DFT results

[r2SCAN] α-Ga2O3 (space group R-3c), interstitial Mn: Bader charge of the Mn atom (defect charge +4) = 1.93 e, Bader charge of the Mn atom (defect charge +2) = 1.44 e, Bader charge of the Mn atom (defect charge +1) = 1.10 e
[r2SCAN] tungsten trioxide (WO3) (space group P2_1/c), Mn_i (remark: this charge state isn't settled): Bader charge of the Mn atom (defect charge +7) = 2.10 e